Simulation summary

clean (100) surface of TiN, hexamethyldisilazane adsorbed, slab cell with a surface area of 1.16 nm²
functional: r2SCAN+rVV10
Δμ per cell on adsorption (positive for positive end outward): 0.22 e Å
work-function shift on adsorption: -0.37 eV
ZPE correction to the adsorption energy: 0.03 eV
entropy change upon adsorption within the harmonic approximation, T = 250 °C, p = 1 bar: -203 J/(mol K)

a-SiO₂ with an OH site density of 4.1 sites/nm², MoCl5 adsorbed, slab cell with a surface area of 1.45 nm²
functional: r2SCAN+rVV10
remark: one patch of a glass that a learned potential made; the slab has a lower form
Δμ per cell on adsorption (positive for positive end outward): -0.06 e Å
ZPE correction to the adsorption energy: 0.01 eV
entropy change upon adsorption within the harmonic approximation, T = 250 °C, p = 1 bar: -191 J/(mol K)